O solute at the bcc Mo Σ7 (321)[-111] STGB, interstitial, 2.69 solute atoms per nm² by DFT-r2SCAN → nearest-neighbor O-Mo distance (shortest) 2.08 Å, QTAIM (Bader) atomic charge of the O solute -1.23 e, grain boundary expansion relative to the clean boundary, measured along the boundary normal 0.12 Å
Mo3Al in Pm-3n, O migration by the interstitial mechanism, at the highest saddle for diffusion in three dimensions, O next to 4 Mo and 1 Al by DFT-r2SCAN → shortest O-Mo interatomic distance 1.93 Å, shortest O-Al interatomic distance 2.08 Å, shortest distance from O to any Mo site of the undistorted host lattice 1.58 Å, O jump distance 1.27 Å